First-principles data

| compound | case | functional | remark | result |
|---|---|---|---|---|
| amorphous multicomponent oxide with In, Ga and Zn cations in a mole ratio of 10:1:1 | In atom (bonded to 6 O at 2.09 to 2.40 Å) (the higher in coupling of 2 such), no defects, quench #6 | HSE06 on r²SCAN geometries | such values missed their lab check, which had only other elements; a learned potential made the glass | C_Q(¹¹⁵In) 275 MHz |
| a-In2O3 | In atom (bonded to 5 O at 2.09 to 2.23 Å) (the lower in coupling of 2 such), no defects, quench #7 | HSE06 on r²SCAN geometries | such values missed their lab check, which had only other elements; a learned potential made the glass | C_Q(¹¹⁵In) -178 MHz |
| amorphous In-Ga oxide (In:Ga = 2:1) | In atom (bonded to 6 O; 3.02 Å from the defect) at an O vacancy (charge +2; the missing O was bonded to 2 In and 1 Ga; nearest metals Ga at 2.0 Å, In at 2.2 Å, In at 2.6 Å, In at 3.0 Å and Ga at 3.4 Å) | LAK on r²SCAN geometries | such values missed their lab check, which had only other elements; a learned potential made the glass | C_Q(¹¹⁵In) -115 MHz |
| amorphous multicomponent oxide with In, Ga and Zn cations in a mole ratio of 1:3:6 | In atom (bonded to 6 O; to 5 O without the defect; 3.30 Å from the defect) at an O vacancy holding one H (charge -1; as H on metal; the missing O was bonded to 1 Ga and 3 Zn; nearest metals Ga at 1.8 Å, Zn at 2.0 Å, Zn at 2.0 Å, Zn at 2.6 Å and In at 3.3 Å) | DFT-r2SCAN | such values missed their lab check, which had only other elements; a learned potential made the glass; it may ionize in a larger cell; metals trap two of the electrons, and in HSE06 such forms are almost never as stable as charge +1 | C_Q(¹¹⁵In) -83 MHz; electric field gradient asymmetry parameter 0.14 |
| amorphous In-Ga oxide (In:Ga = 1:5) | In atom (bonded to 6 O; to 5 O without the defect; 2.57 Å from the defect) at interstitial H (charge +1; as a hydroxyl; nearest metals Ga at 2.5 Å, In at 2.6 Å, Ga at 2.6 Å, In at 2.6 Å and Ga at 2.7 Å) | HSE06 on r²SCAN geometries | such values missed their lab check, which had only other elements; a learned potential made the glass | C_Q(¹¹⁵In) 223 MHz |
| amorphous In-Ga-Zn oxide (In:Ga:Zn = 1:4:1) | In atom (bonded to 5 O; 3.80 Å from the defect) at interstitial H (charge -1; as H on metal; nearest metals Ga at 1.6 Å, Ga at 2.1 Å, In at 3.1 Å, Ga at 3.3 Å and Ga at 3.4 Å) | DFT-r2SCAN | such values missed their lab check, which had only other elements; a learned potential made the glass; usually not the lowest form at this charge; includes a lasting rearrangement of the glass | C_Q(¹¹⁵In) -306 MHz; electric field gradient asymmetry parameter 0.48 |
| indium gallium oxide (amorphous, 1 In per 1 Ga) | In atom (bonded to 6 O at 2.08 to 2.39 Å), no defects, quench #8 | DFT-r2SCAN | such values missed their lab check, which had only other elements; a learned potential made the glass | C_Q(¹¹⁵In) 260 MHz; electric field gradient asymmetry parameter 0.29 |
| low-density a-InGaZnO4 (ρ = 5.53 g/cm³) | In atom (bonded to 5 O; to 6 O without the defect; 3.74 Å from the defect) at interstitial H (charge +1; as a hydroxyl; nearest metals In at 2.5 Å, In at 2.6 Å, Ga at 2.9 Å, In at 3.2 Å and In at 3.5 Å) | DFT-r2SCAN | such values missed their lab check, which had only other elements; a learned potential made the glass | C_Q(¹¹⁵In) -354 MHz; electric field gradient asymmetry parameter 0.28 |
| indium gallium oxide (amorphous, 1 In per 2 Ga) | In atom (neighbours O at 2.04, 2.07, 2.13, 2.23, 2.33 and 2.59 Å; nearest metal Ga at 3.15 Å; 2.71 Å from the defect) at interstitial H (charge +1; as a hydroxyl; nearest metals Ga at 2.5 Å, Ga at 2.7 Å, Ga at 2.7 Å, In at 2.7 Å and Ga at 3.3 Å) | DFT-r2SCAN | such values missed their lab check, which had only other elements; a learned potential made the glass; the sign means little, as η is near 1 | C_Q(¹¹⁵In) 383 MHz; electric field gradient asymmetry parameter 0.94 |
| amorphous multicomponent oxide with In, Ga and Zn cations in a mole ratio of 2:1:1 | In atom (bonded to 6 O at 2.03 to 2.42 Å), no defects, quench #8 | DFT-r2SCAN | such values missed their lab check, which had only other elements; a learned potential made the glass; the sign means little, as η is near 1 | C_Q(¹¹⁵In) -344 MHz; electric field gradient asymmetry parameter 0.95 |
| indium zinc oxide (amorphous, 1 In per 1 Zn) | In atom (bonded to 5 O at 2.08 to 2.23 Å), no defects, quench #5 | HSE06 on r²SCAN geometries | such values missed their lab check, which had only other elements; a learned potential made the glass; the sign means little, as η is near 1 | C_Q(¹¹⁵In) 97 MHz |
| amorphous multicomponent oxide with In, Ga and Zn cations in a mole ratio of 2:1:2 | In atom (bonded to 5 O; 2.79 Å from the defect) at interstitial H (charge -1; as a hydroxyl; nearest metals Zn at 2.5 Å, In at 2.7 Å, In at 2.8 Å, In at 3.0 Å and Zn at 3.1 Å) | LAK on r²SCAN geometries | such values missed their lab check, which had only other elements; a learned potential made the glass; metals trap two of the electrons, and in HSE06 such forms are almost never as stable as charge +1; includes a lasting rearrangement of the glass | C_Q(¹¹⁵In) 282 MHz |
| amorphous multicomponent oxide with In, Ga and Zn cations in a mole ratio of 3:1:1 | In atom (bonded to 5 O; 3.71 Å from the defect) at an O vacancy holding one H (charge +1; as H on metal; the missing O was bonded to 3 In; nearest metals In at 2.0 Å, In at 2.1 Å, In at 2.3 Å, Zn at 2.8 Å and Ga at 3.3 Å) | LAK on r²SCAN geometries | such values missed their lab check, which had only other elements; a learned potential made the glass; includes a lasting rearrangement of the glass | C_Q(¹¹⁵In) 238 MHz |
| indium gallium oxide (amorphous, 3 In per 1 Ga) | In atom (bonded to 6 O at 2.09 to 2.33 Å), no defects, quench #7 | DFT-r2SCAN | such values missed their lab check, which had only other elements; a learned potential made the glass; the sign means little, as η is near 1 | C_Q(¹¹⁵In) 185 MHz; electric field gradient asymmetry parameter 0.95 |
| indium zinc oxide (amorphous, 1 In per 2 Zn) | In atom (bonded to 5 O at 2.07 to 2.22 Å), no defects, quench #6 | DFT-r2SCAN | such values missed their lab check, which had only other elements; a learned potential made the glass | C_Q(¹¹⁵In) 376 MHz; electric field gradient asymmetry parameter 0.23 |
| amorphous In-Ga-Zn oxide (In:Ga:Zn = 2:3:1) | In atom (bonded to 5 O; 2.52 Å from the defect) at interstitial H (charge +1; as a hydroxyl; nearest metals In at 2.5 Å, In at 2.6 Å, In at 2.8 Å, In at 2.9 Å and Ga at 3.1 Å) | LAK on r²SCAN geometries | such values missed their lab check, which had only other elements; a learned potential made the glass | C_Q(¹¹⁵In) 246 MHz |